Within rev-vdW-DF2, the Pt₂Te₃ (0001) surface in #166 is found to have a work function of 4.75 eV.

the Ga₂Ti₃N₂ (101̄7) surface in #166 was studied in r²SCAN, where its work function equals 3.46 eV.

the MoTiTe (001) surface in #129 was studied in rev-vdW-DF2, where its work function equals 3.98 eV.

Within r²SCAN, the Pt₂Re₂WC₂ (0001) surface in #194 is found to have a work function of 5.59 eV.

Within r²SCAN, the (100) surface of VCu in P4/nmm is found to have a work function of 3.74 eV.

the W₈Nb₂TiCsSi₂₂N₄₄ (010) surface in #6 was studied in r²SCAN, where its work function equals 3.36 eV.

the Mn₃V₂As₃ (0001) surface in #193 was studied in r2SCAN+rVV10, where its work function equals 3.97 eV.

the Nb₃TeS₃ (112̄0) surface in #176 was studied in r2SCAN+rVV10, where its work function equals 4.62 eV.